{"formula": "Rb2LaHgF8", "sg": "P-1", "xc": "HSE06", "calculated minimum direct band gap [eV]": 2.57, "calculated band gap in the presence of spin-orbit coupling [eV]": 2.14}
{"formula": "LaErPdTe3", "sg": "P21/m", "xc": "HSE06", "remark": "4f levels left out", "calculated minimum direct band gap [eV]": 0.25}
{"formula": "FeThBr6", "sg": "C2/c", "xc": "HSE06", "calculated minimum direct band gap [eV]": 3.68, "calculated band gap in the presence of spin-orbit coupling [eV]": 3.64}
{"formula": "FrCoFeF6", "sg": "Imma", "xc": "HSE06", "calculated minimum direct band gap [eV]": 3.22, "calculated band gap in the presence of spin-orbit coupling [eV]": 2.45}
{"formula": "Li8As2Po", "sg": "Immm", "xc": "r2SCAN", "calculated minimum direct band gap [eV]": 1.83, "calculated band gap in the presence of spin-orbit coupling [eV]": 1.36}
{"formula": "C4H8AgFN8", "sg": "P-1", "xc": "HSE06", "calculated minimum direct band gap [eV]": 5.24, "calculated band gap in the presence of spin-orbit coupling [eV]": 5.10}
{"formula": "Cs2RbSb2Br9", "sg": "P-3m1", "xc": "HSE06", "calculated minimum direct band gap [eV]": 2.38, "calculated band gap in the presence of spin-orbit coupling [eV]": 2.26, "calculated minimum direct band gap with spin-orbit coupling [eV]": 2.27}
{"formula": "Na2PdTe2", "sg": "Cmc21", "xc": "HSE06", "calculated minimum direct band gap [eV]": 1.64, "calculated band gap in the presence of spin-orbit coupling [eV]": 0.98, "calculated minimum direct band gap with spin-orbit coupling [eV]": 1.55}
{"formula": "K3RhCl6", "sg": "P21/c", "xc": "r2SCAN+rVV10", "calculated minimum direct band gap [eV]": 2.05}
{"formula": "LiRhCl4", "sg": "P2/m", "xc": "HSE06", "calculated minimum direct band gap [eV]": 3.09, "calculated band gap in the presence of spin-orbit coupling [eV]": 2.71}
{"formula": "RbK3Np2Te6", "sg": "C2/m", "xc": "HSE06", "calculated minimum direct band gap [eV]": 1.02}
{"formula": "YAgZrS4", "sg": "Imma", "xc": "HSE06", "calculated minimum direct band gap [eV]": 1.45, "calculated band gap in the presence of spin-orbit coupling [eV]": 1.45}
{"formula": "KNa2Sn2Br7", "sg": "Imm2", "xc": "HSE06", "calculated minimum direct band gap [eV]": 1.52, "calculated band gap in the presence of spin-orbit coupling [eV]": 1.32, "calculated minimum direct band gap with spin-orbit coupling [eV]": 1.32}
{"formula": "CsSnH", "sg": "P21/m", "xc": "HSE06", "calculated minimum direct band gap [eV]": 1.27, "calculated band gap in the presence of spin-orbit coupling [eV]": 0.99, "calculated minimum direct band gap with spin-orbit coupling [eV]": 1.21}
{"formula": "Cs2LaPrSe4", "sg": "P2/m", "xc": "HSE06", "remark": "4f levels left out", "calculated minimum direct band gap [eV]": 2.73}
{"formula": "C12H26Cl2N2O4Pd", "sg": "P-1", "xc": "HSE06", "calculated minimum direct band gap [eV]": 4.05, "calculated band gap in the presence of spin-orbit coupling [eV]": 3.94}
{"formula": "Li4FePdO6", "sg": "C2", "xc": "HSE06", "calculated minimum direct band gap [eV]": 1.43}
{"formula": "YFeF6", "sg": "R-3", "xc": "HSE06", "calculated minimum direct band gap [eV]": 5.61}
{"formula": "Mn3O2(BO3)", "sg": "Pbam", "xc": "HSE06", "calculated minimum direct band gap [eV]": 1.83}
{"formula": "Gd2USe5", "sg": "Pnma", "xc": "HSE06", "calculated minimum direct band gap [eV]": 1.56}
{"formula": "Rb2Ag2BaCl6", "sg": "C2/m", "xc": "r2SCAN+rVV10", "calculated minimum direct band gap [eV]": 3.49}
{"formula": "TiSnS4", "sg": "C2/m", "xc": "HSE06", "calculated minimum direct band gap [eV]": 1.26, "calculated band gap in the presence of spin-orbit coupling [eV]": 0.55, "calculated minimum direct band gap with spin-orbit coupling [eV]": 1.25}
{"formula": "Li3Ni2RuO6", "sg": "C2/m", "xc": "HSE06", "calculated minimum direct band gap [eV]": 2.16}
{"formula": "PtSe2", "sg": "Pnma", "measured": "PtSe2 (1T, P-3m1): band gap = 0.62 eV (film, bilayer, scanning tunneling spectroscopy)", "xc": "r2SCAN", "calculated minimum direct band gap [eV]": 0.53, "calculated band gap in the presence of spin-orbit coupling [eV]": 0.00}